Calculated properties

RbCu4Se3 in #123 by r2SCAN+rVV10 => ΔH_f -0.5 eV/atom
ScRh3H4 in #221 by r2SCAN => ΔH_f -0.4 eV/atom
Zr2TiN4 in #166 by r2SCAN+rVV10 => ΔH_f -1.6 eV/atom
NH3OF4 in #1 by r2SCAN+rVV10 => ΔH_f -1.3 eV/atom
RbSn2F5 in Cm by r2SCAN+rVV10 => ΔH_f -2.5 eV/atom
HgMnCl4 in R-3m by r2SCAN+U+rVV10 => ΔH_f -1.2 eV/atom
PaTe in #166 by r2SCAN => ΔH_f -0.8 eV/atom
Cr2UO6 in #162 by r2SCAN+U => ΔH_f -2.7 eV/atom
KBe(CO3)F in P3 by r2SCAN => ΔH_f -2.4 eV/atom
beta-hafnium nitride bromide by r2SCAN+rVV10 => ΔH_f -1.9 eV/atom
Ga3O3(AsO4) in #160 by HSE06 => ΔH_f -1.7 eV/atom
Rb3AuSiF6 in #127 by r2SCAN => ΔH_f -2.8 eV/atom
LaRh6Si4 in P-6m2 by r2SCAN => ΔH_f -1.0 eV/atom
GaHfF7 in #67 by r2SCAN => ΔH_f -3.5 eV/atom
platinum hydride in #194 by r2SCAN => ΔH_f 0.3 eV/atom
PdSbPo in #146 by r2SCAN+rVV10 => ΔH_f -0.3 eV/atom